First-principles data

At the r²SCAN level, F₆In₂Ti [C2/m, #12] (remark: doubtful: it relaxed to a cell whose proportions differ from the given one's by over 8%) shows a frequency of the lowest Γ-point optical mode (negative values denote imaginary frequencies) of 26.27 cm⁻¹. At the PET-OMat-S (machine-learned potential) level, Pd₂PtSn₂ [Cmc2₁, #36] shows a frequency of the lowest Γ-point optical mode (negative values denote imaginary frequencies) of 51.35 cm⁻¹. According to SevenNet-l3i5 (machine-learned potential), Cl₆CsV [F4̄3m, #216] has a frequency of the lowest Γ-point optical mode (negative values denote imaginary frequencies) of 28.59 cm⁻¹. According to GGA-PBEsol, Ba₅SSe₄ [Immm, #71] has a frequency of the lowest Γ-point optical mode (negative values denote imaginary frequencies) of 49.46 cm⁻¹. At the GGA-PBEsol level, Mn₂Rh₃Sb [P3̄m1, #164] shows a frequency of the lowest Γ-point optical mode (negative values denote imaginary frequencies) of 126.0 cm⁻¹. According to PET-MAD-S 1.6 (machine-learned potential), C₄Hf₅N [C2/m, #12] has a frequency of the lowest Γ-point optical mode (negative values denote imaginary frequencies) of 107.9 cm⁻¹. At the SevenNet-0 (machine-learned potential) level, MgYRh [Pnma] shows a frequency of the lowest Γ-point optical mode (negative values denote imaginary frequencies) of 55.50 cm⁻¹. At the MACE-MPA-0 (machine-learned potential) level, Ge₄ScTi [Amm2, #38] shows a frequency of the lowest Γ-point optical mode (negative values denote imaginary frequencies) of 91.42 cm⁻¹. According to GGA-PBEsol, AgAsIn₂Se₂ [I4̄m2, #119] has a frequency of the lowest Γ-point optical mode (negative values denote imaginary frequencies) of 30.64 cm⁻¹. According to PET-MAD-S 1.6 (machine-learned potential), Ga₄Ir₂Sc [R3̄m, #166] has a frequency of the lowest Γ-point optical mode (negative values denote imaginary frequencies) of 71.83 cm⁻¹. At the GGA-PBEsol level, AuCoIn₃ [P3m1, #156] shows a frequency of the lowest Γ-point optical mode (negative values denote imaginary frequencies) of 70.61 cm⁻¹. According to GGA-PBEsol, S₃SbY [P2₁/m, #11] has a frequency of the lowest Γ-point optical mode (negative values denote imaginary frequencies) of 64.76 cm⁻¹. At the GGA-PBEsol level, BiLa₃Se₂ [P3̄m1, #164] shows a frequency of the lowest Γ-point optical mode (negative values denote imaginary frequencies) of 74.35 cm⁻¹. According to PET-MAD-S 1.6 (machine-learned potential), Zn5SeTe4 [I-4m2] has a frequency of the lowest Γ-point optical mode (negative values denote imaginary frequencies) of 44.30 cm⁻¹. At the SevenNet-l3i5 (machine-learned potential) level, ScV₂ [I4/mmm, #139] shows a frequency of the lowest Γ-point optical mode (negative values denote imaginary frequencies) of 138.0 cm⁻¹. At the PET-MAD-S 1.6 (machine-learned potential) level, BaSr2Ca3 [P4/mmm] (remark: doubtful: it relaxed to a cell whose proportions differ from the given one's by over 8%) shows a frequency of the lowest Γ-point optical mode (negative values denote imaginary frequencies) of 50.23 cm⁻¹. At the GGA-PBEsol level, ScRh4 [I4/m] shows a frequency of the lowest Γ-point optical mode (negative values denote imaginary frequencies) of 145.0 cm⁻¹. According to PET-OMat-S (machine-learned potential), AuGeLaZn₂ [I4mm, #107] has a frequency of the lowest Γ-point optical mode (negative values denote imaginary frequencies) of 60.92 cm⁻¹. At the GGA-PBEsol level, BBaRh [P4/nmm, #129] shows a frequency of the lowest Γ-point optical mode (negative values denote imaginary frequencies) of 48.59 cm⁻¹. At the SevenNet-0 (machine-learned potential) level, PdSc₂Zr [P4/mmm, #123] (remark: doubtful: it relaxed to a cell whose proportions differ from the given one's by over 8%) shows a frequency of the lowest Γ-point optical mode (negative values denote imaginary frequencies) of 78.21 cm⁻¹. At the MACE-MPA-0 (machine-learned potential) level, Al₂AsB₃P₄ [R3m, #160] shows a frequency of the lowest Γ-point optical mode (negative values denote imaginary frequencies) of 73.10 cm⁻¹. According to GGA-PBEsol, NiSiO₃ (nickel metasilicate) [C2/c, #15] has a frequency of the lowest Γ-point optical mode (negative values denote imaginary frequencies) of 94.50 cm⁻¹. At the GGA-PBEsol level, AlPtTa [F4̄3m, #216] shows a frequency of the lowest Γ-point optical mode (negative values denote imaginary frequencies) of 182.6 cm⁻¹. According to GGA-PBEsol, tetragonal scheelite lutetium niobate has a frequency of the lowest Γ-point optical mode (negative values denote imaginary frequencies) of 99.85 cm⁻¹. According to PET-MAD-S 1.6+D3(BJ) (machine-learned potential), F₆InRh [C2/m, #12] has a frequency of the lowest Γ-point optical mode (negative values denote imaginary frequencies) of 84.23 cm⁻¹. According to GGA-PBEsol, BaMnP2S8 [P-3] has a frequency of the lowest Γ-point optical mode (negative values denote imaginary frequencies) of 63.35 cm⁻¹. At the GGA-PBEsol level, Cd₂InNaS₄ [I4̄2m, #121] shows a frequency of the lowest Γ-point optical mode (negative values denote imaginary frequencies) of 60.22 cm⁻¹. According to GGA-PBEsol, SrMgGa4 [P6/mmm] has a frequency of the lowest Γ-point optical mode (negative values denote imaginary frequencies) of 70.87 cm⁻¹. At the GGA-PBEsol level, La₅NS₄ [I4/mmm, #139] shows a frequency of the lowest Γ-point optical mode (negative values denote imaginary frequencies) of 39.18 cm⁻¹. According to PET-OMat-S (machine-learned potential), Br₄Cs₅H [I4/mmm, #139] has a frequency of the lowest Γ-point optical mode (negative values denote imaginary frequencies) of -26.16 cm⁻¹. At the PET-OMat-S (machine-learned potential) level, SrPtAgGa2 [P4/nmm] shows a frequency of the lowest Γ-point optical mode (negative values denote imaginary frequencies) of 42.34 cm⁻¹. According to PET-OMat-S (machine-learned potential), Pd6Ge2Sb [P-62m] has a frequency of the lowest Γ-point optical mode (negative values denote imaginary frequencies) of 38.05 cm⁻¹.